CsAcTeSe (R3m) | r²SCAN (remark: without LO-TO splitting) | highest phonon wavenumber at q = 0 (without LO–TO splitting) 132 cm-1
HfZrPtSe6 (P3m1) | r²SCAN+D3(BJ) (remark: without LO-TO splitting) | highest phonon wavenumber at q = 0 (without LO–TO splitting) 268 cm-1